bare Si(001)-2×1 surface, reaction SiH4(g) → SiH3* + H* (dissociative adsorption) at the two atoms of one dimer (bare Ge and bare Ge), in-plane supercell area 2.36 nm² | r2SCAN+rVV10 (remark: this method missed its lab check on barriers) | transition-state energy relative to the adsorbed state: 0.55 eV | energy of the transition state above the separated reactants: 0.14 eV | reverse barrier: 1.78 eV | maximum uphill energy along the reaction pathway, from any state to any later one: 0.55 eV
methylated amorphous SiO2 (a model of SiOCH), with 2.8 Si-CH3 and 1.4 OH per nm², reaction O-H* + Ru(EtCp)(dmpd) → O-Ru(dmpd)* + EtCpH (Ru(EtCp)(dmpd) = (2,4-dimethylpentadienyl)(ethylcyclopentadienyl)ruthenium), 1.45 nm² cell | HSE06-D3(BJ)//r2SCAN+rVV10 (remark: not checked against measurements; one patch of a glass that a learned potential made; the slab may have a lower form) | energy of the adsorbed products relative to the separated reactants: 0.41 eV | net reaction energy with reactants and products at infinite separation: 1.85 eV | reaction energy for desorption of the gaseous product: 1.44 eV
gaseous Ge(vinyl)4, name: tetravinylgermane | binary-encounter-Bethe (BEB) theory on Hartree-Fock orbitals with an ωB97M-V threshold (remark: not checked against measurements) | k_iz (Maxwellian, T_e = 2 eV): 7e-16 m³/s | k_iz (Maxwellian, T_e = 3 eV): 5.4e-15 m³/s | k_iz (Maxwellian, T_e = 5 eV): 3.3e-14 m³/s | k_iz (Maxwellian, T_e = 10 eV): 1.6e-13 m³/s
Cl dopant at the O site of amorphous In-Ga-O with cation ratio In:Ga = 1:5, on a host O site, original nearest neighbours Ga (1.85 Å), Ga (1.86 Å) and In (2.18 Å) | DD-PBE0 (remark: a learned potential made the glass; not checked against measurements; one site in one model; includes a lasting rearrangement of the glass) | transition level (+/-) below E_c: -0.08 eV
aqueous-phase conversion of [Ru(H2O)6]³⁺ to [Ru(C2H6O2)(H2O)4]³⁺ by uptake of neutral C2H6O2 and loss of 2 H2O, ligand, in any protonation state: ethylene glycol | ωB97M-V/C-PCM//B3LYP-D4 with no outer waters (remark: the same calculation in ωB97M-V/SMD missed its lab check) | log10 of the complex formation constant at 25 °C: 2.4
non-crystalline InGaZnO4 formed by cooling at 3 kelvin per picosecond, O atom (bonded to 1 In, 1 Ga and 1 Zn; to 2 In and 1 Ga without the defect; 2.09 Å from the defect) at an O vacancy holding two H (charge +2; as one H on metal and a hydroxyl; the missing O was bonded to 2 In and 1 Zn; nearest metals In at 2.1 Å, Zn at 2.1 Å, In at 2.2 Å, Ga at 2.9 Å and Zn at 3.4 Å) | HSE06 on r2SCAN geometries (remark: such values missed their lab check; a learned potential made the glass) | electric quadrupole coupling constant C_Q of the O-17 nucleus: 3.49 MHz
hexagonal La2O3 [P-3m1], V_La, spin state with total moment 1 μB for defect charge -2 and 0 μB for defect charge -3 | r²SCAN (remark: one charge is never the lowest (negative U); from an extrapolated curve; such values missed their lab check) | reorganization energy in charge state -2, from the optimized geometry of charge state -3: 0.68 eV | Huang–Rhys factor in charge state -2, starting from the geometry of charge state -3: 25
Pt [Fm-3m], under (111)[-1-12] shear, all other stress components relaxed | r²SCAN (remark: a lower, probably false magnetic state was set aside) | change in volume when sheared to 1.4% strain: 0.0 % | change in volume when sheared to 3.5% strain: 0.1 %
interstitial B at the coincidence interface of C54 TiSi2(001) with Ta-terminated WC-type TaN(0001), 1 solute atom/1.38 nm², supercell matching 7:19 surface cells, rotation θ = 4.2°, ε(TaN) = -1.2%, -1.8%, with a < b < c | RPBE (remark: not checked against measurements; an idealized interface, with no sites tried inside the TaN) | ΔE_seg for the preferred segregation site, vs an interstitial site in bulk TiSi2 (<0 = bound): -1.06 eV
surface reaction CH3CH* → CH2CH* + H* on the Al-terminated γ-TiAl(110) surface | harmonic transition-state theory on r2SCAN+rVV10//rev-vdW-DF2 (remark: the same calculation in rev-vdW-DF2 missed its lab check on barriers; the slab's lower magnetic state isn't used) | log10(k_f/s⁻¹) at 200 °C: 1.7 | log10(k_f/s⁻¹) at 300 °C: 3.6 | log10(k_f/s⁻¹) at 400 °C: 5.0 | log₁₀(k_−1/s⁻¹), reverse step, per site with θ = 1 for each reacting adsorbate, T = 300 °C: 3.7
Si(111) bearing one H per top Si atom, following adsorption of 6.9 H per nm², 1.15 nm² slab cell | r2SCAN+rVV10 (remark: a rebuilt layer, which a real surface needn't reach) | mean Bader charge before the modification, lifted surface Si bonded to 2 H of the added atoms: -0.01 e | ⟨q_Bader⟩ after modification, lifted surface Si bonded to 2 added H: 2.09 e
gas-phase reaction BHCl2 → BCl2 + H | a collision-limit estimate on CCSD(T)//PBE0-D3(BJ) with Lindemann falloff (remark: not checked against measurements) | decadic logarithm of the maximum rate coefficient in s⁻¹ at 300 °C in 100 Pa of N2: -27.1
the aqueous cleavage of the Hf-O bond of Hf(OH)3-OTi(OH)3 (a cluster model of doped or mixed HfO2) by HCl, 3 further explicit waters, etchant at 1 mol/L, its parts already together, a path on which the metal first binds the new group | ωB97M-V/C-PCM//B3LYP-D4 (remark: this method missed its lab check; the change with temperature is unreliable; the metal has fewer neighbors than in many solids, so may react far more easily than its film; the metal may hold too few waters; ωB97M-V's barriers on metals are below measured ones; forms with a further bridge, which can be much lower, were left out) | log10 of the reaction rate per bond in 1/s from the Eyring equation at 80 °C with the preassociated etchant complex at 1 M: -1.3
transfer of one oxygen atom from adsorbed MoO2Br2 to the Mo/N-terminated β-Mo2N(001) surface to leave adsorbed MoOBr2 | optB88-vdW//rev-vdW-DF2 (remark: this method puts whole depositions too far uphill) | ΔE_r (each adsorbed species calculated separately): 1.30 eV
clean InP(001)-(2×4) with surface heterodimers, reaction Sb(CH3)3(g) → Sb(CH3)2* + CH3* (dissociative adsorption; Sb(CH3)2 goes to the In atom and CH3 to the P atom) at the two atoms of one dimer (bare In and bare P), in-plane supercell area 2.77 nm² | r2SCAN+rVV10 (remark: not checked against measurements) | adsorption energy prior to reaction, negative for binding: -0.82 eV | product energy referenced to the separated reactants: -1.16 eV
a-InGaZnO (In:Ga:Zn = 2:1:3), Ga atom (bonded to 5 O; to 4 O without the defect; 3.45 Å from the defect) at interstitial H (charge -1; as a hydroxyl; nearest metals Zn at 2.5 Å, Zn at 2.6 Å, In at 2.7 Å, In at 2.9 Å and Zn at 2.9 Å) | r²SCAN (remark: not checked against measurements; a learned potential made the glass; it may ionize in a larger cell; metals trap two of the electrons, and in HSE06 such forms are almost never as stable as charge +1; without the cell's charged background, about 0.2 eV higher per unit of positive charge; with the core hole its sign may differ) | initial-state contribution to the Ga 1s binding energy shift from the average over Ga atoms in the defect-free film: -0.41 eV | initial-state contribution to the Ga 1s binding energy shift, referenced to the same atom with no defect present: -0.23 eV
clean ruthenium (0001) surface, reaction Ru(EtCp)2 → C14H17Ru* + H* (by C-H scission; Ru(EtCp)2 = bis(ethylcyclopentadienyl)ruthenium) at a full inhibitor layer of ethanethiol (bound by EtSH → C2H5S* + ½ H2; 6.3 per nm²), A = 1.57 nm², P = 10 Pa | transition-state theory on rev-vdW-DF2//r2SCAN+rVV10 (remark: not checked against measurements; a higher saddle may lie on the way; an unconfirmed saddle; assumes that the H is carried off; with estimated vibrations) | log10 of net reaction events per site per second at 150 °C, disregarding competing reactions: -27.0 | log10 of net reaction events per site per second at 250 °C, disregarding competing reactions: -22.2 | log10 of net reaction events per site per second at 350 °C, disregarding competing reactions: -18.8
amorphous indium zinc oxide with an atomic In:Zn ratio of 1:3, O atom (bonded to 1 In and 3 Zn; 3.06 Å from the defect) at an O vacancy (charge 0; the missing O was bonded to 3 In and 1 Zn; nearest metals In at 2.0 Å, In at 2.0 Å, In at 2.7 Å, Zn at 2.7 Å and Zn at 2.9 Å) | HSE06 on r2SCAN geometries (remark: such values missed their lab check; a learned potential made the glass; it may ionize in a larger cell; the sign means little, as η is near 1) | electric quadrupole coupling constant C_Q of the O-17 nucleus: 3.43 MHz
a-InGaZnO (In:Ga:Zn = 5:1:3), In atom (bonded to 6 O; 3.58 Å from the defect) at an O vacancy (charge 0; the missing O was bonded to 2 In, 1 Ga and 1 Zn; nearest metals Ga at 1.8 Å, In at 2.1 Å, In at 2.1 Å, Zn at 2.5 Å and Ga at 3.5 Å) | LAK on r2SCAN geometries (remark: such values missed their lab check, which had only other elements; a learned potential made the glass; the sign means little, as η is near 1) | quadrupole coupling constant C_Q of ¹¹⁵In: -72 MHz
polar orthorhombic (Pca21) HfO2 with Mg on 3.12% of the cation sites and compensating vacancies on 1.56% of the O sites, (111) film at -2% biaxial strain, one quasi-random Hf31MgO63 cell, uniform polarization reversal through the tetragonal structure | r2SCAN+rVV10 (remark: not checked against measurements) | energy barrier for polarization reversal: 59.9 meV per formula unit | ΔE between final and initial polarization states, E_final − E_initial, with dopants kept on their original sites: 12.4 meV per formula unit | c-axis spontaneous polarization, half the polarization change on switching: 53.1 μC/cm² | out-of-plane spontaneous polarization: 31.7 μC/cm²
the reaction Al(CH3CH(CH2)CH3)Cl2* → AlCl2* + CH3CH(CH2)CH3* on Al-terminated Al3Ta(110) | harmonic transition-state theory on RPBE//rev-vdW-DF2 | log10(k_f/s⁻¹) at 200 °C: 7.1 | log10(k_f/s⁻¹) at 300 °C: 8.1 | log10(k_f/s⁻¹) at 400 °C: 8.8 | log₁₀(k_−1/s⁻¹), reverse step, per site with θ = 1 for each reacting adsorbate, T = 300 °C: 10.7 | log10 of the reactive sticking probability at 300 °C: -2.1
gaseous TaI⁺, quartet, cation of: tantalum monoiodide | B2GP-PLYP-D3(BJ)//ωB97X-D3(BJ) (remark: the doublet is spin-contaminated, so the true gap may differ much) | electronic spin-state splitting E_doublet − E_quartet: 0.33 eV
SiC [P6_3mc], cleavage fracture along a (0001) sheet of H_i defects, 4H polytype, 12.2 H per nm² or 1 per primitive cell of the plane, neutral cell, cut between atomic planes 1.89 Å apart, with Si outermost on one side and C on the other, with H in the crystal before cleaving | r²SCAN (remark: the guests by themselves already part the crystal) | H Bader charge: 0.03 e | minimum H-C distance: 1.104 angstrom | μ(H): 0.00 μB | out-of-plane expansion at the sheet: 2.40 angstrom
heavily doped InGaZnO4 (R3m) in which 1.4×10²¹ niobium atoms per cm³ replace 11.1% of the gallium atoms, Ga and Zn on separate crystal planes, periodically arranged neutral dopants, cell fixed to the undoped r2SCAN one, site point group m, spin-orbit interaction omitted | LAK on r2SCAN geometries (remark: not checked against measurements) | computed energy gap of the pure host crystal: 1.981 eV